Computed values

r2SCAN meta-GGA predicts that the (11-20) surface of NiCuAl3 in R3m (4.2 Å film) has an E_surf of 1.54 J m⁻².
r2SCAN meta-GGA gives Sc5As4Se(010) surface in Immm (10.8 Å film) an E_surf of 0.69 J m⁻².